Simulation summary

1. CeEuCuTeSe<sub>2</sub> (Cmcm): r2SCAN+rVV10 energy separation between the spin-up and spin-down valence band maxima 0.96 eV, CBM offset between the two spin channels 0.27 eV
2. KCaCeBr6 (P-31c): r2SCAN+U energy separation between the spin-up and spin-down valence band maxima 1.44 eV, CBM offset between the two spin channels 0.85 eV
3. PaTiCl<sub>6</sub> (C2/m): r2SCAN+U+rVV10 energy separation between the spin-up and spin-down valence band maxima 2.97 eV, CBM offset between the two spin channels 0.47 eV
4. Ni<sub>5</sub>GeO<sub>4</sub>(BO<sub>3</sub>)<sub>2</sub> (Pmc2<sub>1</sub>): r2SCAN+U energy separation between the spin-up and spin-down valence band maxima 0.70 eV, CBM offset between the two spin channels 0.04 eV
5. cobalt(II) perchlorate (R-3): r2SCAN+rVV10 energy separation between the spin-up and spin-down valence band maxima 0.72 eV, CBM offset between the two spin channels 2.90 eV
6. Tl<sub>3</sub>ZrBr<sub>6</sub> (P2<sub>1</sub>/c): r2SCAN+rVV10 energy separation between the spin-up and spin-down valence band maxima 2.58 eV, CBM offset between the two spin channels 0.24 eV
7. C<sub>18</sub>H<sub>12</sub>CrN<sub>3</sub>O<sub>2</sub> (P-1): r2SCAN+rVV10 energy separation between the spin-up and spin-down valence band maxima 0.02 eV, CBM offset between the two spin channels 0.04 eV
8. Rb4Y3NpS8 (R-3m): r2SCAN+rVV10 energy separation between the spin-up and spin-down valence band maxima 1.77 eV, CBM offset between the two spin channels 0.14 eV